compound, symmetry, system, functional, remark, result
Mo, Im-3m, "Ru-F pair (Ru on Mo's site and F off-centre on a vacant Mo site), 108-site supercell", PBEsol on rescaled r2SCAN geometries, the same calculation in r2SCAN missed its lab check on indium's pairs in Cu and Ag; may include binding to the vacancy beside F, Eb of the most stable configuration found (Eb > 0 for attraction) 0.381 eV
Cu, Fm-3m, "substitutional Si-Ti pair (both on Cu sites), supercell of 108 sites, pair distance 3.57 Å, ideal sites 3.57 Å apart, 4 shared host neighbours", PBEsol on rescaled r2SCAN geometries, the same calculation in r2SCAN missed its lab check on indium's pairs in Cu and Ag, binding energy Eb (positive values indicate an attractive interaction) -0.026 eV
Ru, P63/mmc, "Ti-H pair (Ti on Ru's site and interstitial H), 96-site supercell", r2SCAN meta-GGA, not checked against measurements, Eb of the most stable configuration found (Eb > 0 for attraction) 0.171 eV